Calculated properties

r²SCAN+rVV10 gives the (20-3) surface of Bi3Mn2SbSeS7 in Cm a surface energy of 0.54 J/m².